Simulation summary

[CdCl3(H2O)3]⁻ in aqueous solution, S = 0 state in a distorted octahedral environment
functional: ωB97M-V/SMD//B3LYP-D4 with no outer waters
HOMO energy: -9.582 eV
LUMO energy (may be a diffuse state): 0.578 eV
continuum solvation energy: -270.3 kJ/mol
dipole moment (about the center of mass): 9.46 D

aqueous species Ru(NO3)(OH)(H2O)4⁺, octahedral, doublet, ligand bound by 1 O; ligand, in any protonation state: nitrate
functional: ωB97M-V/SMD//B3LYP-D4 with no outer waters
remark: a structure keeps a stray imaginary mode
HOMO energy: -9.614 eV
LUMO energy (may be a diffuse state): -0.890 eV
continuum solvation energy: -407.9 kJ/mol
dipole moment (about the center of mass): 12.63 D

dication [Zn(C3H4N2)(H2O)5]²⁺ in water, octahedral, singlet, ligand bound by 1 ring N, protonated at ring N; ligand, in any protonation state: pyrazole
functional: ωB97M-V/SMD//B3LYP-D4 with no outer waters
HOMO energy: -9.912 eV
LUMO energy (may be a diffuse state): 0.317 eV
continuum solvation energy: -843.6 kJ/mol
dipole moment (about the center of mass): 11.44 D

aqueous [LaF(H2O)8]²⁺, capped square antiprismatic, singlet
functional: ωB97M-V/SMD//B3LYP-D4 with no outer waters
HOMO energy: -11.716 eV
LUMO energy (may be a diffuse state): 0.264 eV
continuum solvation energy: -949.2 kJ/mol
dipole moment (about the center of mass): 6.97 D

[PtCl3(OH)(H2O)2](aq), octahedral, S = 0
functional: ωB97M-V/SMD//B3LYP-D4 with no outer waters
HOMO energy: -10.370 eV
LUMO energy (may be a diffuse state): -1.509 eV
continuum solvation energy: -120.3 kJ/mol
dipole moment: 9.29 D

[VO2(C2O4)(H2O)]⁻ in aqueous solution, distorted trigonal bipyramidal, singlet, ligand bound by 2 carboxyl O; ligand, in any protonation state: oxalate
functional: ωB97M-V/SMD//B3LYP-D4 with no outer waters
HOMO energy: -10.121 eV
LUMO energy (may be a diffuse state): -0.061 eV
continuum solvation energy: -296.9 kJ/mol
dipole moment (about the center of mass): 11.74 D

dication [Ga(C2HO4)(H2O)5]²⁺ in water, octahedral, singlet, ligand bound by 1 carboxyl O, protonated at carboxyl O; ligand, in any protonation state: oxalate
functional: ωB97M-V/SMD//B3LYP-D4 with no outer waters
HOMO energy: -10.779 eV
LUMO energy (may be a diffuse state): 0.192 eV
continuum solvation energy: -1077.9 kJ/mol
dipole moment (about the center of mass): 26.34 D

[VCl2(OH)(H2O)3](aq), six-coordinate octahedral, total spin 1
functional: ωB97M-V/SMD//B3LYP-D4 with no outer waters
HOMO energy: -9.249 eV
LUMO energy (may be a diffuse state): 0.059 eV
continuum solvation energy: -135.7 kJ/mol
dipole moment: 8.50 D

aqueous [In(NH3)3(H2O)3]³⁺ ion, octahedral, S = 0
functional: ωB97M-V/SMD//B3LYP-D4 with no outer waters
HOMO energy: -12.199 eV
LUMO energy (may be a diffuse state): -0.064 eV
continuum solvation energy: -1852.5 kJ/mol
dipole moment (about the center of mass): 3.21 D

dication [Y(OH)(H2O)7]²⁺ in water, triangular dodecahedral, 2S+1 = 1
functional: ωB97M-V/SMD//B3LYP-D4 with no outer waters
HOMO energy: -10.445 eV
LUMO energy (may be a diffuse state): 0.328 eV
continuum solvation energy: -929.4 kJ/mol
dipole moment (about the center of mass): 5.72 D

aqueous [Ni(C9H6NO)(H2O)4]⁺, octahedral, triplet, ligand bound by 1 phenolic O and 1 ring N; ligand, in any protonation state: 8-hydroxyquinolinate
functional: ωB97M-V/SMD//B3LYP-D4 with no outer waters
HOMO energy: -7.661 eV
LUMO energy (may be a diffuse state): 0.218 eV
continuum solvation energy: -294.5 kJ/mol
dipole moment (about the center of mass): 11.61 D

dication [Ru(HS)(H2O)5]²⁺ in water, octahedral, doublet; ligand, in any protonation state: sulfide
functional: ωB97M-V/SMD//B3LYP-D4 with no outer waters
HOMO energy: -9.108 eV
LUMO energy (may be a diffuse state): -1.415 eV
continuum solvation energy: -973.0 kJ/mol
dipole moment (about the center of mass): 9.02 D

[Ce(C2H5O7P2)(OH)(H2O)5]⁻ in aqueous solution, square antiprismatic, doublet, ligand bound by 2 phosphoryl O, protonated at alcohol O and phosphoryl O; ligand, in any protonation state: 1-hydroxyethane-1,1-diphosphonate
functional: ωB97M-V/SMD//B3LYP-D4 with no outer waters
HOMO energy: -8.291 eV
LUMO energy (may be a diffuse state): 0.498 eV
continuum solvation energy: -469.9 kJ/mol
dipole moment (about the center of mass): 20.13 D

aqueous [Mg(H2PO4)(H2O)5]⁺, octahedral, singlet, ligand bound by 1 phosphoryl O, protonated at phosphoryl O ×2; ligand, in any protonation state: phosphate
functional: ωB97M-V/SMD//B3LYP-D4 with no outer waters
HOMO energy: -10.830 eV
LUMO energy (may be a diffuse state): 0.417 eV
continuum solvation energy: -385.6 kJ/mol
dipole moment (about the center of mass): 19.24 D

aqueous species Se(OH)3⁺, TPY-3 geometry, singlet spin state
functional: ωB97M-V/SMD//B3LYP-D4 with no outer waters
HOMO energy: -12.186 eV
LUMO energy (may be a diffuse state): 0.141 eV
continuum solvation energy: -376.2 kJ/mol
dipole moment (about the center of mass): 5.84 D

[Si(C2H2O3)(OH)3]⁻ in aqueous solution, trigonal bipyramidal, singlet, ligand bound by 1 alcohol O and 1 carboxyl O; ligand, in any protonation state: glycolate
functional: ωB97M-V/SMD//B3LYP-D4 with no outer waters
HOMO energy: -9.943 eV
LUMO energy (may be a diffuse state): 0.818 eV
continuum solvation energy: -265.8 kJ/mol
dipole moment (about the center of mass): 2.82 D